First-principles data

tetragonal KRbH2F4 in #97, P = 4 GPa by r2SCAN+D3(BJ)-ATM -> static relative permittivity 5.4
SrGeSn2O6 in Imm2 by PBEsol -> static relative permittivity 43.3